First-principles data

According to r2SCAN with HSE06 band edges, the NiAs/ZnS(001) interface (remark: this method failed a lab check: a barrier's change between two contacts on one III–V crystal; this method failed a lab check: a barrier's change between two nitrides or other such compounds on Si or Ge) has an n-SBH of 1.78 eV and a p-SBH of 1.58 eV. According to r2SCAN+rVV10, orthorhombic BaCeO3(001) covered by cubic GaSb(110) has an interfacial work of separation of 1.25 J m⁻², a d_min (film–substrate) of 1.88 Å and an interface dipole of 1.67 eV. At the r2SCAN+rVV10 level, SiO2(101) [P41212] covered by hexagonal Ti(0001) shows a d_min (film–substrate) of 2.07 Å and an interface dipole of -1.21 eV. According to HSE06 + spin-orbit coupling, Al0.625Ga0.375N/In0.0625Al0.9375N on Al0.625Ga0.375N(10−10) has a conduction band step from Al0.625Ga0.375N to In0.0625Al0.9375N of 0.136 eV, a computed band gap E_g of Al0.625Ga0.375N of 4.62 eV and a computed band gap E_g of In0.0625Al0.9375N of 4.89 eV.